{"formula": "Ca2CuO4", "sg": "I4/mmm, #139", "xc": "PBEsol+DMFT", "computed band gap Eg [eV]": 0.00}
{"formula": "LaH2I", "sg": "P-3m1, #164", "case": "shear strain of +1.8% between the [11-20] and [0001] directions", "xc": "PET-MAD-S 1.6+D3(BJ) (machine-learned potential)", "lowest zone-centre optic mode frequency (negative when imaginary) [cm^-1]": 33.79}
{"formula": "Nb2Ta", "sg": "C2/m, #12", "xc": "PBEsol", "remark": "doubtful: it relaxed to a cell whose proportions differ from the given one's by over 8%", "lowest zone-centre optic mode frequency (negative when imaginary) [cm^-1]": 152.7}
{"formula": "Li3NbS3Te", "sg": "R3m", "case": "-1% biaxial strain in the (0001) plane", "xc": "r2SCAN", "mean atomic volume [Å3/atom]": 29.3}